Calculated properties

We ran DFT-PBEsol on the neutral point defect V_Cu (6-fold site) in Cu2Zr2P3 (space group #2) (28-atom simulation cell, with respect to the elemental phases) and found that its formation energy is 0.48 eV.

When the neutral point defect Ge_i in ordered Sn0.125Ge0.25Si0.625 (space group #156) (48-atom host supercell) is calculated with DFT-HSE06, the density of states within about 0.4 eV of the Fermi level is 0.177 states/eV per atom.

We ran r2SCAN+rVV10 on the point defect Br_S in ordered Mg0.5Hg0.5S (space group #122) (1 out of 16) and found that its substitution energy is 0.60 eV.

When Ru substituting for Al in Ti2AlC MAX phase (space group P63/mmc) (1 in 8) is calculated with DFT-PBEsol, the substitution energy is 1.56 eV.